We ran r2SCAN meta-GGA on Pd2SbAs2P [#29] and found that its magnetic moment is 0.00 Bohr magnetons per atom.